At the LAK level, In4GaAlN6 in P3 shows an electron effective mass of 0.12 m_e.
According to r2SCAN, MgAlInSiO6 in #146 has an electron effective mass of 0.38 m_e.
At the HSE06 level, LiAuBr2 in #166 shows an electron effective mass of 0.42 m_e.
According to r2SCAN, ordered Mg0.2Zn0.8Se0.4Te0.6 in #160 (under uniaxial strain of -1% in the [11-20] direction) has an electron effective mass of 0.14 m_e.
According to PBEsol, BaAl4O7 in C2/c has an electron effective mass of 0.41 m_e.
At the rVV10 level, C10H12N4O5Se in P1 (remark: doubtful: two programs disagree under rVV10) shows an electron effective mass of 6.72 m_e.
According to LMBJ, SnAu2Cl8 in #2 (remark: doubtful) has an electron effective mass of 1.06 m_e.
At the SCAN+rVV10 level, Ba2BiBr in #166 shows an electron effective mass of 0.39 m_e.
At the PBEsol level, ordered SrHf0.5Ti0.5O3 in #87 (+4.5% [001]/[110] shear strain) shows an electron effective mass of 0.75 m_e.
At the HLE17 level, BiTlF6 in #225 (under uniaxial strain of -2.4% in the [001] direction) shows an electron effective mass of 0.50 m_e.
According to r2SCAN+D3(BJ), C2H7NS in Cc (at 4.5 GPa) (remark: doubtful: two programs disagree under rVV10) has an electron effective mass of 1.04 m_e.
According to TASK, dibarium trisilicate in #4 ((001) in-plane biaxial strain of -1.5%) has an electron effective mass of 0.50 m_e.
At the AM05 level, BiSbSe3 in #11 shows an electron effective mass of 0.14 m_e.
According to SCAN+rVV10, ordered Cd0.8Hg0.2Se in #82 has an electron effective mass of 0.05 m_e.
According to BLYP, AgLiCdSiS4 in #82 has an electron effective mass of 0.25 m_e.
According to r2SCAN+D3(BJ), CCl3F3Si in C2/m (+2.4% uniaxial strain along [100]) has an electron effective mass of 2.10 m_e.
According to rev-vdW-DF2, HfSn2S6 in C2/m has an electron effective mass of 0.67 m_e.
According to MVS, IBrCl2 in P-1 (remark: doubtful) has an electron effective mass of 0.68 m_e.
According to PBEsol, CuAuAl2Se4 in #82 (pressurized to 2 GPa) has an electron effective mass of 0.09 m_e.
According to HSE06, ordered PbHg1.5Zn0.5S3 in #156 has an electron effective mass of 0.23 m_e.
According to PBEsol, Ca2CdO3 in #12 has an electron effective mass of 0.32 m_e.
According to BEEF-vdW, ordered Rb1.5K0.5CuP in #6 has an electron effective mass of 0.31 m_e.
At the HSE06 level, BeHg3S4 in P-43m (at 0.5 GPa) shows an electron effective mass of 0.14 m_e.
According to r2SCAN+D3(BJ), OsO2F4 in P61 (+1.5% biaxial strain in the (0001) plane, other dimensions held) has an electron effective mass of 4.19 m_e.